First-principles data

According to HSE06 on r²SCAN geometries, an O atom (bonded to 1 In, 1 Ga and 1 Zn; 2.16 Å from the defect) at an O vacancy holding one H (charge +1; as H on metal; the missing O was bonded to 2 In and 1 Ga; nearest metals Ga at 1.7 Å, In at 2.1 Å, Zn at 3.3 Å, In at 3.4 Å and In at 3.6 Å) in InGaZnO₄ (amorphous, low density, 4.75 g/cm³) (remark: such values missed their lab check; a learned potential made the glass; includes a lasting rearrangement of the glass) has a ¹⁷O quadrupolar coupling constant C_Q of 4.25 MHz.
According to PBE0-D3(BJ), gaseous SnCl2 has a Sn-Cl bond distance, center to ligand of 2.364 Å, an IAO net atomic charge on the central tin atom of 0.79 e and a QTAIM charge on the central Sn of 1.21 e.